First-principles data

With r2SCAN+D3(BJ), we obtain for titanium triselenide (TiSe3) in P21/m, No. 11 an atomic volume of 21.6 Å3/atom.